Relaxed structures from a DFT study of interstitial C near the interface of amorphous Al2O3 on amorphous InGa3Zn2O8

They can include metastable forms and reference structures, such as a clean host or a free molecule. Learned potentials proposed many of the starting structures, and made any amorphous part.

A periodic cell (Al52CGa30In10O158Zn20), relaxed in r2SCAN:
271
Lattice="11 0 0 0 11 0 0 0 25.3497" pbc="T T T"
O 7.848 9.374 0.217
O 0.295 9.95 0.282
In 2.551 3.944 0.42
Zn 7.386 0.273 0.626
Zn 3.639 0.716 0.656
O 5.613 7.233 0.733
C 9.02 5.391 0.864
Ga 9.57 9.13 0.948
Ga 5.668 5.283 1.019
Ga 3.486 7.351 0.979
O 3.761 5.488 1.11
O 5.846 3.241 1.204
O 1.539 7.761 1.193
In 0.092 6.201 1.316
O 8.023 5.915 1.423
O 0.361 1.041 1.736
O 3.039 2.319 1.664
Zn 10.976 2.936 1.658
O 9.041 3.013 1.653
O 3.312 10.153 1.713
Zn 1.461 9.782 1.876
O 8.945 10.606 2.134
O 6.22 0.401 2.187
O 0.965 4.44 2.333
O 9.838 7.874 2.401
Ga 6.017 2.149 2.628
O 3.902 7.867 2.781
O 5.903 5.546 2.904
Ga 10.271 0.44 3.113
O 7.175 8.121 3.236
Zn 8.651 3.722 3.348
Zn 8.407 6.702 3.277
Ga 2.808 2.046 3.438
Ga 5.572 7.319 3.366
Ga 3.829 9.899 3.447
In 7.238 10.129 3.516
O 0.394 9.912 3.582
O 0.946 6.731 3.845
O 4.635 2.565 3.887
O 7.275 2.458 3.951
Zn 4.708 4.583 3.957
Ga 10.789 8.162 3.972
O 2.84 0.382 4.113
Ga 1.29 4.816 4.11
O 9.998 1.89 4.278
Zn 2.788 7.172 4.338
O 8.714 5.245 4.439
O 5.361 9.863 4.449
O 1.769 2.953 4.618
O 3.083 5.247 4.761
O 2.889 8.961 5.048
O 8.642 10.713 4.967
Zn 1.578 10.438 5.14
Ga 8.312 1.549 5.235
O 5.065 7.283 5.188
Ga 5.458 2.461 5.595
O 10.022 8.014 5.611
O 5.883 4.265 5.676
O 0.509 4.706 5.839
Zn 10.719 2.902 5.865
Ga 4.546 8.91 5.999
O 6.644 1.174 6.138
In 7.769 4.954 6.365
Zn 4.769 5.892 6.414
O 8.774 2.865 6.529
In 2.427 3.866 6.577
Zn 10.726 6.341 6.583
In 9.121 9.587 6.709
O 0.516 10.314 6.686
O 4.027 2.437 6.773
O 4.509 10.48 7.044
O 7.087 9.19 7.237
O 1.347 7.062 7.434
Ga 6.295 10.827 7.392
O 0.948 2.447 7.463
O 9.2 5.771 7.542
O 6.277 6.072 7.649
Ga 0.851 8.747 7.744
Zn 1.502 0.567 7.799
O 3.64 5.103 7.78
O 4.178 8.082 7.831
O 8.875 0.255 8.115
Ga 4.449 1.927 8.483
In 8.043 2.202 8.504
O 10.118 8.815 8.459
O 6.128 1.166 8.725
Zn 2.869 6.726 8.713
Ga 3.843 9.807 8.735
In 6.169 7.853 8.799
O 3.146 0.764 8.945
O 7.123 4.023 8.928
Ga 5.418 4.854 8.923
O 1.986 9.601 8.866
Ga 0.363 2.744 9.229
Zn 8.793 5.126 9.297
O 9.643 3.234 9.557
O 4.523 3.31 9.688
O 5.481 9.71 9.671
O 0.239 0.896 9.756
O 1.617 3.958 9.829
Ga 9.588 10.945 9.825
Ga 9.509 7.903 9.918
O 4.868 6.31 9.98
O 7.781 7.331 9.989
Zn 1.895 0.065 10.395
O 10.049 6.234 10.433
Zn 6.307 0.237 10.587
O 8.205 1.017 10.589
O 2.076 6.945 10.598
Ga 3.088 3.35 10.832
O 9.809 9.473 10.991
In 0.754 5.397 11.204
O 3.008 9.798 11.281
O 2.462 1.754 11.526
In 9.172 2.593 11.697
Zn 7.882 6.315 11.741
Ga 4.472 6.361 11.781
Ga 2.208 8.291 11.882
O 3.533 4.684 12.046
O 5.317 1.024 12.063
O 0.006 3.538 12.07
O 8.187 4.446 12.122
O 6.112 6.888 12.428
Zn 3.682 0.151 12.515
O 10.296 1.039 12.814
Ga 1.072 1.532 12.785
Ga 9.875 9.112 12.849
O 3.516 7.483 12.961
O 8.532 7.833 12.977
O 0.651 8.339 12.991
O 0.686 5.652 13.303
Ga 6.195 1.856 13.407
O 1.973 0.03 13.478
Ga 6.771 8.234 13.546
O 8.04 2.105 13.624
O 5.993 3.667 13.67
Al 0.17 4.068 13.846
Zn 4.112 4.117 13.762
Al 7.831 4.089 13.82
O 6.593 10.031 13.77
O 1.383 2.783 14.034
Al 0.736 7.078 14.276
O 9.73 10.016 14.446
Ga 9.458 0.931 14.584
O 9.545 4.029 14.581
O 7.512 5.601 14.787
Al 3.779 7.512 14.807
O 4.225 5.706 14.994
O 5.535 1.351 15.116
O 5.796 7.611 15.091
O 3.424 9.313 15.08
Al 2.044 10.465 15.126
O 2.129 6.834 15.269
O 10.368 7.279 15.332
Al 6.502 10.835 15.31
O 3.326 3.432 15.505
Al 5.894 5.785 15.619
Al 8.807 6.485 15.711
Al 1.52 2.513 15.807
Al 2.565 5.146 15.836
O 8.091 0.367 15.91
O 10.575 1.909 15.871
O 0.859 4.305 15.854
O 2.332 0.949 16.025
Al 9.988 8.989 15.955
O 0.725 9.643 16.028
O 8.303 8.204 16.083
Al 4.829 2.693 16.157
Al 9.857 3.566 16.368
O 5.858 4.122 16.476
O 5.79 9.798 16.518
Al 6.636 8.205 16.738
Al 4.122 9.361 16.733
O 8.162 2.871 16.938
O 9.053 5.185 16.924
O 4.119 7.646 17.002
O 6.742 6.362 17.18
Al 7.383 4.42 17.355
Al 8.045 1.211 17.473
O 4.385 1.933 17.644
O 2.669 5.311 17.581
O 2.958 10.195 17.631
O 1.637 2.577 17.747
Al 1.213 9.62 17.763
Al 2.761 1.02 17.896
Al 2.954 6.979 18.138
O 10.278 9.12 18.095
O 10.413 3.479 18.184
O 1.492 7.96 18.245
O 6.622 0.613 18.327
Al 1.301 4.348 18.319
O 9.459 0.829 18.466
Al 0.019 1.814 18.515
O 6.953 8.531 18.462
O 0.989 0.222 18.559
O 0.226 5.735 18.581
Al 9.573 5.061 18.942
Al 7.348 6.832 18.932
Al 10.85 7.436 18.971
O 7.614 4.753 19.082
O 9.093 6.859 19.085
Al 5.205 1.538 19.19
Al 9.555 10.263 19.33
Al 6.467 10.043 19.383
O 4.802 9.335 19.601
O 3.465 0.925 19.654
O 3.576 6.794 19.758
O 2.025 4.25 20.024
O 6.023 2.879 20.116
O 6.06 6.424 20.082
O 0.571 1.913 20.231
O 8.061 10.112 20.21
Al 1.095 0.161 20.458
Al 6.222 4.673 20.493
O 5.756 0.418 20.598
Al 5.006 7.829 20.611
O 2.192 9.738 20.571
O 9.895 4.711 20.684
O 0.264 7.484 20.699
Al 3.882 10.453 20.666
Al 3.054 5.501 20.808
O 10.545 10.332 20.755
Al 1.455 3.035 21.197
O 4.475 4.6 21.385
Al 6.631 1.74 21.458
Al 1.824 8.158 21.528
O 6.365 8.606 21.546
Al 0.173 5.809 21.588
O 8.321 2.269 21.793
O 1.938 6.285 21.911
O 3.7 8.242 21.858
Al 7.718 9.588 21.876
Al 8.896 4.048 21.984
O 7.287 4.849 21.983
O 2.815 2.413 22.184
O 1.117 0.4 22.256
O 0.652 4.038 22.357
O 4.018 10.93 22.493
Al 4.226 3.367 22.633
Al 10.726 10.178 22.576
O 9.197 9.042 22.699
O 7.203 0.133 22.81
O 5.72 2.435 22.823
O 10.003 5.99 22.918
Al 2.582 0.828 23.027
O 0.914 8.836 23.04
Al 8.644 1.483 23.398
Al 6.657 5.752 23.393
O 5.112 6.443 23.388
Al 4.295 7.947 23.463
Al 5.494 10.829 23.51
Al 9.366 7.471 23.561
O 9.381 3.471 23.678
O 10.058 0.484 23.834
Al 0.102 4.046 23.998
O 7.681 7.08 24.025
O 5.491 9.161 24.114
O 4.077 3.432 24.39
O 2.976 8.055 24.632
O 2.178 0.618 24.693
Al 5.756 2.671 24.745
O 6.634 4.503 24.702
O 7.644 1.944 24.842
Al 1.133 8.422 24.794
O 5.278 0.876 24.927
O 0.519 2.649 25.049
O 1.021 5.189 24.98
O 10.321 7.779 25.025
Al 6.664 8.182 25.034
Al 0.456 0.804 25.205
Ga 8.376 3.706 25.343

A periodic cell (Al52CGa30In10O158Zn20, charge +1, net moment 1 μB), relaxed in r2SCAN:
271
Lattice="11 0 0 0 11 0 0 0 25.3497" pbc="T T T"
O 7.862 9.319 0.249
O 0.327 10.016 0.288
In 2.443 3.893 0.389
Zn 7.363 0.194 0.639
Zn 3.611 0.746 0.661
C 9.066 5.57 0.828
O 5.675 7.14 0.812
Ga 5.537 5.163 0.937
Ga 3.478 7.343 0.98
Ga 9.598 9.133 1.002
O 3.69 5.458 1.132
O 5.765 3.146 1.156
O 1.594 7.859 1.235
O 8.174 6.143 1.367
In 0.205 6.293 1.42
O 0.231 1.15 1.701
O 2.987 2.329 1.672
Zn 10.757 3.021 1.718
O 8.837 3.342 1.683
O 3.362 10.167 1.702
Zn 1.504 9.876 1.85
O 6.207 0.344 2.185
O 8.955 10.591 2.156
O 0.834 4.473 2.386
O 9.953 7.88 2.451
Ga 5.976 2.086 2.608
O 4.011 7.847 2.731
O 6.038 5.364 2.809
Ga 10.282 0.443 3.133
Zn 8.014 4.177 3.234
Ga 5.707 7.21 3.166
O 7.266 8.105 3.225
Ga 2.801 2.057 3.448
Ga 3.886 9.892 3.43
In 7.256 10.121 3.539
O 0.484 9.989 3.582
O 1.066 6.754 3.829
O 7.262 2.488 3.875
O 4.63 2.555 3.87
Zn 4.747 4.575 3.951
Zn 8.63 7.075 3.983
Ga -0.001 8.232 3.953
O 2.904 0.388 4.103
Ga 1.303 4.816 4.132
O 10.053 1.858 4.292
Zn 2.941 7.134 4.298
O 5.4 9.871 4.46
O 1.764 2.949 4.63
O 8.598 5.321 4.594
O 3.116 5.205 4.735
O 2.937 8.946 4.986
O 8.66 10.739 4.96
Ga 8.342 1.618 5.148
O 5.112 7.225 5.056
Zn 1.681 10.472 5.176
O 9.903 7.97 5.425
Ga 5.446 2.453 5.583
O 5.885 4.248 5.662
Zn 10.73 2.903 5.837
O 0.522 4.715 5.847
Ga 4.601 8.86 5.945
O 6.669 1.188 6.073
Zn 4.787 5.902 6.369
O 8.792 2.856 6.52
In 7.747 4.899 6.514
In 2.435 3.845 6.588
Zn 10.729 6.321 6.627
In 9.16 9.612 6.687
O 0.536 10.253 6.653
O 4.027 2.416 6.767
O 4.514 10.459 6.986
O 7.11 9.2 7.194
Ga 6.295 10.83 7.297
O 1.388 7.049 7.366
O 0.948 2.434 7.461
O 9.217 5.804 7.601
O 6.261 6.098 7.635
Zn 1.459 0.547 7.82
O 3.665 5.097 7.75
O 4.198 8.067 7.763
Ga 0.894 8.717 7.752
O 8.952 0.233 8.129
O 10.134 8.702 8.363
Ga 4.467 1.912 8.474
In 8.065 2.159 8.474
O 6.146 1.133 8.677
Zn 2.899 6.713 8.698
Ga 3.858 9.808 8.673
O 7.133 4.016 8.776
In 6.181 7.866 8.786
O 3.162 0.748 8.922
Ga 5.405 4.856 8.889
O 2.006 9.593 8.861
Ga 0.374 2.743 9.231
Zn 8.833 5.091 9.335
O 9.641 3.213 9.551
O 4.548 3.3 9.676
O 5.461 9.691 9.654
O 0.271 0.891 9.753
O 1.634 3.959 9.813
Ga 9.512 7.879 9.866
Ga 9.604 10.967 9.861
O 4.857 6.306 9.959
O 7.78 7.335 9.978
Zn 1.944 0.076 10.401
O 10.047 6.233 10.466
Zn 6.292 0.219 10.562
O 8.196 1.016 10.581
O 2.072 6.952 10.565
Ga 3.106 3.345 10.82
O 9.836 9.451 10.942
In 0.774 5.397 11.199
O 3.015 9.793 11.298
O 2.473 1.759 11.525
In 9.166 2.59 11.698
Zn 7.892 6.325 11.735
Ga 4.477 6.356 11.768
Ga 2.21 8.283 11.869
O 5.316 1.012 12.047
O 0.004 3.538 12.048
O 3.536 4.681 12.033
O 8.17 4.44 12.1
O 6.112 6.888 12.412
Zn 3.693 0.13 12.54
O 10.297 1.041 12.791
Ga 1.076 1.533 12.777
Ga 9.879 9.098 12.81
O 3.506 7.462 12.953
O 8.523 7.842 12.957
O 0.65 8.327 12.975
O 0.7 5.638 13.297
Ga 6.187 1.851 13.394
O 1.966 0.033 13.48
Ga 6.76 8.236 13.533
O 8.034 2.1 13.615
O 5.984 3.662 13.659
Al 0.154 4.06 13.824
Zn 4.103 4.118 13.759
Al 7.82 4.089 13.808
O 6.574 10.03 13.765
O 1.364 2.782 14.036
Al 0.734 7.067 14.263
O 9.723 10.017 14.402
Ga 9.45 0.932 14.568
O 9.537 4.028 14.567
O 7.504 5.598 14.779
Al 3.765 7.5 14.8
O 4.216 5.699 14.996
O 5.529 1.352 15.106
O 5.788 7.608 15.081
O 3.396 9.302 15.071
Al 2.016 10.458 15.126
O 2.116 6.822 15.27
O 10.353 7.274 15.301
Al 6.492 10.835 15.304
O 3.312 3.426 15.503
Al 5.887 5.781 15.616
Al 8.799 6.479 15.705
Al 1.498 2.501 15.809
Al 2.549 5.134 15.841
O 8.09 0.351 15.906
O 10.561 1.902 15.864
O 0.836 4.291 15.881
Al 9.969 8.986 15.896
O 2.312 0.937 16.03
O 0.69 9.644 16.036
O 8.298 8.206 16.072
Al 4.819 2.691 16.151
Al 9.866 3.571 16.366
O 5.855 4.117 16.476
O 5.77 9.802 16.511
Al 6.623 8.209 16.72
Al 4.101 9.358 16.717
O 8.165 2.863 16.931
O 9.053 5.184 16.92
O 4.114 7.644 16.993
O 6.744 6.363 17.172
Al 7.388 4.411 17.346
Al 8.054 1.204 17.465
O 4.372 1.921 17.635
O 2.652 5.304 17.586
O 2.94 10.177 17.637
O 1.62 2.563 17.758
Al 1.183 9.608 17.776
Al 2.744 1.006 17.895
Al 2.947 6.976 18.127
O 10.397 3.473 18.209
O 1.48 7.943 18.247
O 10.284 9.111 18.156
O 6.624 0.615 18.331
Al 1.289 4.337 18.328
O 6.949 8.541 18.445
O 9.445 0.818 18.491
Al 0.009 1.808 18.54
O 0.984 0.217 18.58
O 0.216 5.718 18.646
Al 7.346 6.842 18.91
Al 9.558 5.05 18.981
Al 10.841 7.434 18.994
O 7.611 4.733 19.08
O 9.082 6.848 19.104
Al 5.19 1.531 19.176
Al 6.473 10.055 19.36
Al 9.544 10.252 19.362
O 4.827 9.336 19.64
O 3.469 0.911 19.654
O 3.585 6.793 19.741
O 2.021 4.232 20.033
O 5.998 2.891 20.102
O 6.065 6.428 20.063
O 8.042 10.061 20.238
O 0.561 1.912 20.258
Al 1.091 0.156 20.473
Al 6.212 4.685 20.47
O 5.761 0.427 20.613
Al 5.004 7.814 20.613
O 2.193 9.727 20.591
O 0.251 7.487 20.726
Al 3.875 10.45 20.673
O 9.844 4.72 20.755
Al 3.053 5.496 20.781
O 10.533 10.346 20.786
Al 1.44 3.04 21.228
Al 6.572 1.783 21.435
O 4.48 4.623 21.386
Al 1.827 8.147 21.545
Al 0.193 5.806 21.592
O 6.349 8.518 21.631
O 8.28 2.191 21.861
O 1.956 6.279 21.894
O 3.709 8.197 21.874
Al 7.716 9.495 21.891
Al 8.837 3.944 21.982
O 7.263 4.812 21.976
O 2.829 2.418 22.179
O 1.127 0.396 22.273
O 0.657 4.052 22.389
O 4.006 10.899 22.513
Al 4.213 3.402 22.64
Al 10.743 10.177 22.593
O 9.22 9.021 22.72
O 5.703 2.443 22.833
O 7.188 0.009 22.88
Al 2.588 0.848 23.035
O 10.221 6.044 23.061
O 0.928 8.841 23.062
Al 8.508 1.246 23.395
Al 6.689 5.733 23.391
O 5.127 6.38 23.503
Al 4.305 7.885 23.472
Al 5.466 10.724 23.532
Al 9.432 7.483 23.615
O 9.305 3.696 23.712
O 10.04 0.483 23.834
Al 0.013 4.32 23.992
O 7.73 7.048 24.015
O 5.485 9.081 24.179
O 4.065 3.449 24.402
O 2.984 8.025 24.633
O 2.143 0.768 24.704
Al 5.704 2.587 24.73
O 6.662 4.502 24.744
O 7.639 1.881 24.843
Al 1.155 8.462 24.816
O 5.247 0.818 24.91
O 1.049 5.317 25.047
O 0.406 2.814 25.073
O 10.354 7.817 25.097
Al 6.691 8.107 25.067
Al 0.406 0.924 25.2
Ga 8.31 3.669 25.301

A periodic cell (Al52CGa30In10O158Zn20, charge +2), relaxed in r2SCAN:
271
Lattice="11 0 0 0 11 0 0 0 25.3497" pbc="T T T"
O 7.784 9.417 0.178
O 0.356 10.063 0.281
In 2.469 3.813 0.407
Zn 7.12 0.201 0.597
Zn 3.616 0.657 0.665
Ga 9.558 9.381 0.796
Ga 5.514 5.181 0.907
O 5.674 7.197 0.9
Ga 3.443 7.366 0.987
O 5.791 3.141 1.122
O 3.675 5.464 1.097
O 1.535 7.836 1.242
O 8.308 6.55 1.405
In 0.397 6.09 1.501
O 8.995 3.827 1.568
O 0.215 1.144 1.715
O 3.058 2.258 1.673
Zn 10.723 2.991 1.741
O 3.344 10.057 1.66
C 9.403 6.807 1.833
Zn 1.473 9.837 1.885
O 8.901 10.683 2.094
O 6.111 0.365 2.23
O 1.03 4.293 2.405
O 9.649 8.071 2.367
Ga 5.971 2.132 2.621
O 6.049 5.357 2.778
O 3.954 7.796 2.758
Ga 10.236 0.427 3.149
Zn 7.976 4.409 3.147
Ga 5.699 7.221 3.089
Ga 2.804 2.031 3.45
O 7.243 8.104 3.421
Ga 3.859 9.854 3.408
In 7.231 10.148 3.53
O 0.371 9.885 3.553
O 7.384 2.593 3.699
O 0.916 6.697 3.766
O 4.625 2.563 3.883
Ga 10.804 8.147 3.921
O 2.799 0.323 4.01
Zn 4.765 4.61 3.988
Ga 1.326 4.718 4.176
O 10.087 1.905 4.257
Zn 2.828 7.12 4.284
O 5.356 9.865 4.444
O 1.828 2.896 4.708
O 3.091 5.234 4.715
O 8.468 5.354 4.714
Zn 8.202 7.182 4.73
O 8.694 10.801 4.891
Ga 8.321 1.696 5.048
O 2.897 8.907 4.982
O 5.144 7.202 5.057
Zn 1.611 10.404 5.129
O 9.819 8.016 5.466
Ga 5.351 2.438 5.621
O 5.832 4.212 5.694
O 6.624 1.169 5.904
Zn 10.731 2.83 5.887
O 0.517 4.661 5.873
Ga 4.571 8.824 5.921
Zn 4.764 5.92 6.388
O 8.774 2.798 6.524
In 7.705 4.783 6.609
O 0.506 10.242 6.638
In 2.417 3.812 6.67
In 9.217 9.735 6.704
O 3.982 2.369 6.827
Zn 10.758 6.224 6.765
O 4.498 10.434 6.955
O 7.157 9.238 7.136
Ga 6.276 10.84 7.179
O 1.402 7.034 7.357
O 0.938 2.391 7.505
O 9.192 5.769 7.629
O 6.255 6.094 7.645
Ga 0.884 8.697 7.749
Zn 1.48 0.51 7.845
O 3.66 5.091 7.764
O 4.204 8.058 7.765
O 9.038 0.262 8.174
O 10.134 8.68 8.357
Ga 4.501 1.9 8.526
In 8.092 2.135 8.515
O 6.182 1.113 8.594
Zn 2.92 6.718 8.729
Ga 3.874 9.809 8.668
O 7.13 3.997 8.758
In 6.204 7.877 8.773
O 2.004 9.629 8.804
Ga 5.402 4.862 8.909
O 3.211 0.724 8.964
Ga 0.384 2.73 9.285
Zn 8.837 5.094 9.389
O 9.647 3.214 9.573
O 5.481 9.684 9.641
O 4.573 3.303 9.702
O 0.293 0.895 9.823
O 1.649 3.965 9.808
Ga 9.521 7.886 9.878
Ga 9.631 10.976 9.923
O 4.851 6.315 9.965
O 7.79 7.328 9.973
Zn 1.972 0.088 10.428
O 10.064 6.242 10.478
Zn 6.312 0.193 10.555
O 8.193 1.02 10.593
O 2.061 6.973 10.56
Ga 3.116 3.358 10.837
O 9.844 9.447 10.963
In 0.79 5.405 11.214
O 3.035 9.78 11.279
O 2.488 1.775 11.536
In 9.172 2.599 11.726
Zn 7.897 6.344 11.755
Ga 4.484 6.371 11.78
Ga 2.21 8.291 11.88
O 5.329 1.01 12.025
O 3.529 4.703 12.038
O 0.017 3.546 12.05
O 8.172 4.454 12.094
O 6.117 6.91 12.412
Zn 3.715 0.118 12.539
O 10.301 1.044 12.799
Ga 1.084 1.539 12.78
Ga 9.886 9.103 12.84
O 3.506 7.472 12.958
O 8.525 7.852 12.97
O 0.657 8.338 12.987
O 0.703 5.65 13.306
Ga 6.185 1.86 13.379
O 1.98 0.033 13.464
Ga 6.762 8.254 13.542
O 8.033 2.112 13.613
O 5.982 3.673 13.641
Al 0.162 4.072 13.838
Zn 4.103 4.131 13.763
Al 7.816 4.102 13.807
O 6.572 10.048 13.761
O 1.364 2.784 14.04
Al 0.736 7.079 14.277
O 9.727 10.027 14.426
Ga 9.453 0.94 14.581
O 9.535 4.036 14.565
O 7.503 5.611 14.778
Al 3.767 7.513 14.807
O 4.218 5.712 14.997
O 5.523 1.367 15.093
O 5.787 7.623 15.083
O 3.404 9.319 15.067
Al 2.023 10.47 15.116
O 2.12 6.837 15.28
O 10.357 7.288 15.315
Al 6.49 10.854 15.3
O 3.31 3.441 15.504
Al 5.887 5.795 15.616
Al 8.799 6.494 15.703
Al 1.501 2.512 15.812
Al 2.55 5.146 15.844
O 8.084 0.374 15.905
O 10.561 1.915 15.877
O 0.833 4.304 15.871
Al 9.976 8.998 15.93
O 2.317 0.948 16.026
O 0.707 9.652 16.031
Al 4.821 2.705 16.146
O 8.295 8.217 16.073
Al 9.864 3.589 16.368
O 5.858 4.129 16.469
O 5.774 9.821 16.511
Al 6.622 8.223 16.717
Al 4.105 9.376 16.712
O 8.167 2.884 16.937
O 9.053 5.202 16.922
O 4.113 7.662 16.993
O 6.737 6.376 17.175
Al 7.386 4.431 17.346
Al 8.052 1.225 17.462
O 4.377 1.943 17.635
O 2.646 5.318 17.589
O 2.954 10.196 17.645
O 1.621 2.577 17.754
Al 1.198 9.625 17.766
Al 2.75 1.025 17.89
Al 2.945 6.991 18.124
O 10.274 9.125 18.121
O 10.399 3.492 18.214
O 6.622 0.641 18.331
Al 1.286 4.348 18.335
O 1.479 7.962 18.25
O 6.942 8.558 18.442
O 9.442 0.832 18.488
Al 0.008 1.82 18.528
O 0.985 0.227 18.575
O 0.217 5.731 18.665
Al 7.344 6.861 18.907
Al 9.554 5.068 18.988
Al 10.841 7.449 18.988
O 7.606 4.758 19.083
O 9.082 6.87 19.102
Al 5.196 1.562 19.178
Al 6.47 10.079 19.342
Al 9.54 10.259 19.343
O 3.472 0.941 19.653
O 3.586 6.807 19.739
O 4.832 9.358 19.654
O 2.023 4.239 20.038
O 6.007 2.918 20.119
O 6.075 6.459 20.082
O 0.557 1.922 20.249
O 8.036 10.066 20.226
Al 1.085 0.17 20.464
Al 6.222 4.714 20.474
O 5.77 0.458 20.618
Al 4.997 7.834 20.619
O 2.198 9.748 20.599
O 0.251 7.512 20.721
Al 3.872 10.481 20.658
O 9.822 4.754 20.773
Al 3.049 5.51 20.777
O 10.531 10.351 20.769
Al 1.429 3.049 21.225
Al 6.584 1.81 21.442
O 4.484 4.655 21.402
Al 1.823 8.158 21.542
Al 0.18 5.833 21.588
O 6.321 8.542 21.673
O 8.289 2.225 21.928
O 1.942 6.277 21.892
O 3.697 8.177 21.887
Al 7.711 9.5 21.872
Al 8.842 3.986 22.029
O 7.256 4.835 21.997
O 2.822 2.438 22.181
O 1.108 0.418 22.272
O 0.613 4.037 22.389
O 3.997 10.908 22.499
Al 4.212 3.416 22.632
Al 10.741 10.18 22.574
O 9.215 9.04 22.693
O 5.7 2.453 22.844
O 7.18 0.006 22.878
Al 2.58 0.859 23.02
O 10.25 6.092 23.074
O 0.929 8.857 23.058
Al 8.487 1.207 23.415
Al 6.69 5.776 23.397
Al 4.268 7.872 23.49
Al 5.458 10.677 23.488
O 5.119 6.385 23.599
Al 9.42 7.512 23.604
O 9.276 3.837 23.797
O 10.027 0.468 23.859
Al 0.023 4.307 24.002
O 7.723 7.087 24.014
O 5.436 9.068 24.204
O 4.072 3.438 24.402
O 2.939 8.012 24.642
O 2.17 0.792 24.699
Al 5.668 2.549 24.72
O 7.625 1.901 24.85
O 6.695 4.601 24.791
Al 1.111 8.453 24.814
O 5.272 0.767 24.904
O 0.42 2.802 25.071
O 1.068 5.277 25.063
O 10.3 7.934 25.071
Al 6.675 8.111 25.08
Al 0.433 0.94 25.202
Ga 8.23 3.655 25.315
